RPBE gives substitutional As on Si sites at the (131) twin boundary of C54-TiSi$_2$ (solute coverage of one atom per 0.73 nm², a < b < c setting) (remark: not checked against measurements) a solute binding energy at the most stable site relative to a substitutional site in bulk TiSi$_2$, negative if bound of -0.04 eV.
r²SCAN predicts that Sb substituting for Si at the coincidence interface of C54 TiSi2(001) with Si-terminated 3C-SiC(111) (substituting on the most open Si site, one solute atom per 0.59 nm², matched at 3:7 surface cells, rotated by 10.7°, SiC strained by 1.6% and 1%, with a the shortest axis and c the longest) (remark: not checked against measurements; an idealized interface, with no sites tried inside the SiC) has an E$_{seg}$ relative to a substitutional site in bulk TiSi$_2$ (negative if bound) of -0.07 eV.
r²SCAN gives Si-for-Ti substitution at the coherent TiSi$_2$(C54)(001)/O-terminated SiO$_2$(α-quartz)(0001) interface (substituting on the most compressed Ti site, one antisite atom per 0.59 nm², matched at 1:1 surface cells, rotated by 0.1°, SiO2 strained by -2.9% and -3.4%, with a the shortest axis and c the longest) (remark: not checked against measurements; an idealized interface, with no sites tried inside the SiO2; the antisite atom relaxes over 1 Å off that site) an E$_{seg}$ relative to a substitutional site in bulk TiSi$_2$ (negative if bound) of -3.47 eV.
rev-vdW-DF2 gives Ti substituting for Si at the coincidence interface of C54 TiSi2(001) with two sheets of graphene (one antisite atom per 0.59 nm², matched at 1:4 surface cells, rotated by 0.1°, graphene strained by -2.8% and -3.4%, with a the shortest axis and c the longest) (remark: not checked against measurements; an idealized interface, with no sites tried inside the graphene) a solute binding energy at the most stable site relative to a substitutional site in bulk TiSi$_2$, negative if bound of -1.64 eV.